Calculated properties

* a-InGaZnO4 obtained at a quenching rate of 270 K ps⁻¹, O atom (bonded to 2 In and 2 Ga; 3.95 Å from the defect) at interstitial H (charge -1; as H on metal; nearest metals Ga at 1.5 Å, Zn at 2.5 Å, In at 2.6 Å, Zn at 2.9 Å and In at 3.3 Å): r2SCAN meta-GGA (remark: such values missed their lab check; a learned potential made the glass; usually not the lowest form at this charge) ¹⁷O quadrupole coupling constant (C_Q) 4.82 MHz, EFG tensor asymmetry 0.61
* atomic B on the stepped Mo(321) surface, B coverage 1.8 atoms/nm², lowest-energy site: rev-vdW-DF2 wavenumber ν̃ of the lowest of three localised boron vibrations in a static lattice 310 1/cm, median of the three boron vibration frequencies in the rigid-lattice approximation 363 1/cm, highest of the three B normal-mode frequencies in a rigid host 488 1/cm
* amorphous In-Ga-Zn oxide (In:Ga:Zn = 4:1:1), Ga atom (bonded to 5 O; 3.16 Å from the defect) at an O vacancy holding one H (charge +1; as H on metal; the missing O was bonded to 3 In and 1 Ga; nearest metals In at 2.2 Å, In at 2.3 Å, Zn at 2.8 Å, In at 2.8 Å and Ga at 3.3 Å): HSE06 on r2SCAN geometries (remark: such values missed their lab check; a learned potential made the glass; the sign means little, as η is near 1) ⁷¹Ga C_Q 6.6 MHz
* gas-phase dissociation YCl3(OMe2) → YCl3 + Me2O: B2GP-PLYP-D3(BJ)//ωB97X-D3(BJ) (remark: not checked against measurements) bond dissociation energy at 0 K 1.52 eV